| Formula | Space group | Case | Theory | Remark | Result |
|---|---|---|---|---|---|
| tetragonal CuAlTi<sub>2</sub> | P4/mmm | - | GGA-PBEsol | - | formation enthalpy -0.3 eV/atom |
| Ga2Si | C2/m | - | LDA | doubtful: it includes the strain energy of another functional's geometry | formation enthalpy 0.2 eV/atom |
| monoclinic HgZn<sub>3</sub>S<sub>2</sub>Se<sub>2</sub> | C2 | - | MACE-MPA-0 (machine-learned potential) | - | B<sub>0</sub> 57 GPa |
| orthorhombic AlIn<sub>4</sub>PAs<sub>4</sub> | Imm2 | at 4.5 GPa | r²SCAN | - | cell volume per atom 25 Å3/atom |
| Ba2CdTeO6 | R-3 | +3.6% biaxial strain in the (0001) plane | r²SCAN | - | lowest zone-centre optic mode frequency (negative when imaginary) 91.56 cm-1; average ε<sub>∞</sub> 4.215; zero-frequency electronic refractive index (directional average) 2.053 |
| Cs2NaAuO | P4/mmm | - | WC | doubtful: it includes the strain energy of another functional's geometry | formation enthalpy -0.7 eV/atom |
| ε-Co<sub>3</sub>N | - | -2.25% biaxial strain in the (11-20) plane, other dimensions held | MS1 | - | computed E<sub>g</sub> 0.0 eV |
| orthorhombic PbW<sub>5</sub> | Cmmm | - | r²SCAN | - | DOS within ~0.2 eV of E<sub>F</sub> 0.701 states/eV per atom |
| monoclinic PdPtSe<sub>4</sub> | P2<sub>1</sub>/c | - | revPBE0 | - | computed E<sub>g</sub>^dir 2.234 eV |
| YNi2GeSb | Fmm2 | - | PBEsol+DMFT | - | computed E<sub>g</sub> 0.0 eV |
| tetragonal SnNi<sub>2</sub>Pd | P4/mmm | - | r²SCAN+rVV10 | - | formation enthalpy -0.2 eV/atom |
| β′-MoO<sub>3</sub> | - | +1% biaxial strain in the (001) plane | GGA-PBEsol | - | lowest zone-centre optic mode frequency (negative when imaginary) -66.64 cm-1 |
| tetragonal AgMgRbTe<sub>2</sub> | I-4m2 | +1% uniaxial strain along [001] | r²SCAN | - | ε<sub>s</sub> 10 |
| tetragonal Ca<sub>3</sub>SbBrCl<sub>2</sub> | P4/mmm | - | GW (G₀W₀@HSE06) | - | computed E<sub>g</sub> 3.8 eV |
| hexagonal InPdBa | P-6m2 | - | r²SCAN | - | ρ<sub>0λ</sub> within the basal plane 15.19 10⁻¹⁶ Ω m²; ρλ product along [001] 16.65 10⁻¹⁶ Ω m² |
| orthorhombic GaV | Cmcm | -1.5% biaxial strain in the (001) plane | r²SCAN+SOC | - | DOS within ~0.2 eV of E<sub>F</sub> 0.442 states/eV per atom; ⟨v<sub>F</sub>⟩ 3.052 10⁵ m/s; strain-induced change in total energy 4.604 meV atom⁻¹; average in-plane stress (σ<sub>xx</sub> + σ<sub>yy</sub>)/2 (tensile > 0) -3.726 GPa |
| rhombohedral ScLaPS | R3m | - | r²SCAN | - | cell volume per atom 22 Å3/atom |
| monoclinic Cd3Zn2SeSTe3 | Cm, No. 8 | - | PET-MAD-S 1.6 (machine-learned potential) | - | formation enthalpy -0.6 eV/atom |
| hexagonal Mo | P6/mmm | - | N12-SX | - | DOS within ~0.2 eV of E<sub>F</sub> 0.926 states/eV per atom; ⟨v<sub>F</sub>⟩ 5.412 10⁵ m/s |
| tetragonal AlTiY | P4/nmm | - | GGA-PBEsol | - | cell volume per atom 22 Å3/atom |
| Lu2TiO5 | Cmcm | - | GGA-PBEsol | - | cell volume per atom 14 Å3/atom |
| tetragonal BeCsAs | P4/nmm | - | evGW0@r²SCAN | - | computed E<sub>g</sub> 1.4 eV |
| tetragonal GaRh<sub>2</sub>LaGe | I4mm | - | HSE | - | computed E<sub>g</sub> 0.0 eV |
| KHS | P21/m | - | r²SCAN | - | computed E<sub>g</sub> 3.9 eV |